compound  symmetry  theory  Fermi-level density of states [per eV per atom]
In₂GaSn  Fm3̄m  r2SCAN meta-GGA  0.43
PtAl3  Cmcm  r2SCAN meta-GGA  0.27